DFT results

TiCu3 (Fm-3m) by HSE12s → lowest optical phonon at the zone centre (negative if imaginary) 145.2 cm⁻¹
GaBiSe4 (Cmmm) by DFT (r2SCAN) → lowest optical phonon at the zone centre (negative if imaginary) -69.47 cm⁻¹
Al4N2PAs (R3m) by DFT (r2SCAN) → lowest optical phonon at the zone centre (negative if imaginary) 77.50 cm⁻¹
Mg3BN3 (P4/mmm), -1.2% strain applied along the [001] axis by DFT (r2SCAN) → lowest optical phonon at the zone centre (negative if imaginary) 152.6 cm⁻¹, mean lattice thermal conductivity at 300 K 16.50 W/(m K), lattice thermal conductivity across the c axis at 300 K 19.48 W/(m K), mean lattice thermal conductivity at 300 K with a single isotope of each element 17.04 W/(m K)
SrScZn2Ga2 (P-3m1) by SevenNet-l3i5 (machine-learned potential) → lowest optical phonon at the zone centre (negative if imaginary) 78.94 cm⁻¹
SrAg2SiS3Se (P1) by hybrid DFT (HSE06) → lowest optical phonon at the zone centre (negative if imaginary) 26.86 cm⁻¹
In3GaSeS3 (Pm) by DFT (r2SCAN) → lowest optical phonon at the zone centre (negative if imaginary) 44.22 cm⁻¹
BaAu2O4 (I4_1/a) by DFT (PBEsol) → lowest optical phonon at the zone centre (negative if imaginary) 85.60 cm⁻¹, mean electronic relative permittivity 6.314, long-wavelength refractive index (mean over directions) 2.513